| Compound | Space group | Functional | Remark | Result |
|---|---|---|---|---|
| CdSnSb2 | I-42d | r2SCAN+rVV10 | - | V/N 34.5 Å^3/atom |
| CuMoNi$_2$ | No. 139 | DFT-r2SCAN | - | total magnetic moment per atom 0.29 Bohr magnetons per atom |
| Mn$_3$Nb$_3$Si$_2$Zn | No. 189 | DFT-r2SCAN | - | total magnetic moment per atom 0.93 Bohr magnetons per atom |
| Ni$_4$O$_8$Sr(01-15) surface | No. 166 | DFT-r2SCAN | may be polar | specific surface energy 0.87 J/m2 |
| In$_2$La | No. 74 | DFT-r2SCAN | - | crystal density 7.17 g cm⁻³; energy relative to the most stable decomposition products -14 meV atom⁻¹; cohesive energy 3.58 eV/atom; density of states at the Fermi level 0.43 per eV per atom |
| FeInO$_5$Pt | No. 160 | r2SCAN+U | - | formation energy from the elements -1.28 eV/atom |
| CuHgO$_2$ | No. 88 | DFT-r2SCAN | - | crystal density 9.53 g cm⁻³; energy relative to the most stable decomposition products 45 meV atom⁻¹; cohesive energy 3.05 eV/atom |
| CaCoCuF$_7$ | No. 15 | DFT-HSE06 | - | HSE06-calculated average altermagnetic (AM) splitting of opposite-spin bands 0.059 eV |
| Bi$_2$Cd$_2$Na$_4$O(102) surface | No. 139 | r2SCAN+rVV10 | - | specific surface energy 0.56 J/m2 |
| As$_2$CCa$_5$ | No. 14 | DFT-r2SCAN | - | V/N 25.6 Å^3/atom |
| GaO$_4$Ru | No. 109 | DFT-HSE06 | - | HSE06-calculated average altermagnetic (AM) splitting of opposite-spin bands 0.121 eV |
| Cr$_2$InNb$_3$ | No. 2 | DFT-r2SCAN | - | V/N 17.0 Å^3/atom |